Computed values

Se-substituted AlN (P63mc, N-site dopant fraction 2.78%, dopant concentration 1.3×10²¹ cm⁻³), neutral dopant superlattice, lattice fixed at the undoped r2SCAN value, Cs site, without SOC by TASK on r2SCAN geometries (remark: not checked against measurements; other states lie between the host-like edges) → calculated doping-induced change in the separation of the host-like conduction and valence band edges -0.057 eV
2H-MoSe2 (P63/mmc) with O on 6.25% of the Se sites (2.0×10²¹ cm⁻³), bulk layered crystal, periodic array of neutral dopants, at the undoped r2SCAN+rVV10 lattice, no spin-orbit coupling by TASK on r2SCAN+rVV10 geometries (remark: the same calculation in HSE06 missed its lab check; other states lie between the host-like edges) → calculated doping-induced change in the separation of the host-like conduction and valence band edges -0.072 eV
2H-MoTe₂:Re (P63/mmc, [Re] = 2.6×10²⁰ cm⁻³, 2% of Mo sites), bulk layered material, dopants in the neutral charge state, periodically repeated, pristine-host r2SCAN+rVV10 cell, C2v (mm2) point symmetry at the dopant site, without SOC by LAK on r2SCAN+rVV10 geometries (remark: not checked against measurements; another form is close in energy, and other methods may prefer it; other states lie between the host-like edges) → calculated doping-induced change in the separation of the host-like conduction and valence band edges 0.009 eV
Zn2SnO4 (P4122) with W on 3.12% of the Zn sites (7.7×10²⁰ cm⁻³), periodic array of neutral dopants, site beside 6 O, at the undoped r2SCAN lattice, site symmetry 2, no spin-orbit coupling by LAK on r2SCAN geometries (remark: the same calculation in HSE06 missed its lab check) → calculated doping-induced change in the separation of the host-like conduction and valence band edges 0.043 eV
As-site-doped AlAs (F-43m) with 3.4×10²⁰ O atoms per cm³ (1.56% of that sublattice), ordered doping, neutral 3m-symmetry centers, lattice parameters constrained to undoped r2SCAN values, excluding spin-orbit coupling by r²SCAN (remark: not checked against measurements; other states lie between the host-like edges) → calculated doping-induced change in the separation of the host-like conduction and valence band edges 0.043 eV
ZnSe (F-43m) with P on 6.25% of the Se sites (1.4×10²¹ cm⁻³), periodic array of neutral dopants, at the undoped r2SCAN lattice, no spin-orbit coupling by TASK on r2SCAN geometries (remark: the same calculation in HSE06 missed its lab check) → calculated doping-induced change in the separation of the host-like conduction and valence band edges -0.055 eV
In-site-doped InAs (F-43m) with 5.6×10²⁰ Mn atoms per cm³ (3.12% of that sublattice), periodically repeated neutral impurity, at the pure host's r2SCAN+rVV10 lattice constants, SOC not included by LAK on r2SCAN geometries (remark: the same calculation in HSE06 missed its lab check) → calculated doping-induced change in the separation of the host-like conduction and valence band edges 0.018 eV
SiGe:Be (F-43m, [Be] = 1.5×10²¹ cm⁻³, 6.25% of the Si sublattice), long-range-ordered alloy, regularly spaced neutral dopants, constrained to the pristine r2SCAN cell, no SO coupling by HSE06 on r2SCAN geometries (remark: this method missed its lab check) → calculated doping-induced change in the separation of the host-like conduction and valence band edges -0.172 eV
heavily bismuth-doped 4H-SiC (P6_3mc) with 0.781% silicon-site substitution (3.8×10²⁰ cm⁻³), ordered neutral k-site dopants, 4 C neighbors, undoped-host lattice (r2SCAN), site sym. 3m, w/o SOC by r²SCAN (remark: not checked against measurements; another form is close in energy, and other methods may prefer it) → calculated doping-induced change in the separation of the host-like conduction and valence band edges -0.001 eV
2H-WSe2 (P63/mmc) with F on 6.25% of the Se sites (2.0×10²¹ cm⁻³), bulk layered crystal, periodic array of neutral dopants, at the undoped r2SCAN+rVV10 lattice, site symmetry m, no spin-orbit coupling by HSE06 on r2SCAN+rVV10 geometries (remark: not checked against measurements; another form is close in energy, and other methods may prefer it; other states lie between the host-like edges) → calculated doping-induced change in the separation of the host-like conduction and valence band edges 0.070 eV, calculated gap between occupied and unoccupied bands of the doped supercell at the sampled k-points 1.088 eV
B-site-doped BAs (F-43m) with 5.7×10²⁰ Zn atoms per cm³ (1.56% of that sublattice), periodically repeated neutral dopants, lattice constants fixed at the undoped r2SCAN values, no SOC by HSE06 on r2SCAN geometries (remark: this method missed its lab check) → calculated doping-induced change in the separation of the host-like conduction and valence band edges -0.163 eV
Al-substituted GaN (P63mc, Ga-site dopant fraction 2.78%, dopant concentration 1.2×10²¹ cm⁻³), periodically repeated neutral dopants, lattice constants fixed at the undoped r2SCAN values, no SOC by LAK on r2SCAN geometries (remark: the same calculation in HSE06 missed its lab check) → calculated doping-induced change in the separation of the host-like conduction and valence band edges 0.046 eV
In-site-doped InAs (F-43m) with 5.6×10²⁰ Sc atoms per cm³ (3.12% of that sublattice), periodically repeated neutral impurity, at the pure host's r2SCAN+rVV10 lattice constants, SOC not included by TASK on r2SCAN geometries (remark: the same calculation in HSE06 missed its lab check) → calculated doping-induced change in the separation of the host-like conduction and valence band edges 0.177 eV
Te-site-doped CdTe (F-43m) with 4.5×10²⁰ As atoms per cm³ (3.12% of that sublattice), periodically repeated neutral impurity, at the pure host's r2SCAN+rVV10 lattice constants, SOC not included by r²SCAN (remark: the same calculation in HSE06 missed its lab check) → calculated doping-induced change in the separation of the host-like conduction and valence band edges -0.057 eV
F-doped Zn₂SnO₄ (P₄₁₂₂) with 1.56% of the O sites substituted (7.7×10²⁰ cm⁻³), dopants neutral and periodically repeated, neighbours 3 Zn and 1 Sn, cell held at the undoped r2SCAN lattice, Wyckoff site symmetry 1, SOC off by r²SCAN (remark: the same calculation in HSE06 missed its lab check; another form is close in energy, and other methods may prefer it) → calculated doping-induced change in the separation of the host-like conduction and valence band edges -0.049 eV
H-doped cubic SrTiO₃ (Pm-3m) with 2.08% of the O sites substituted (1.0×10²¹ cm⁻³), periodically repeated neutral dopants, lattice constants fixed at the undoped r2SCAN values, no SOC by r²SCAN (remark: the same calculation in HSE06 missed its lab check) → calculated doping-induced change in the separation of the host-like conduction and valence band edges 0.151 eV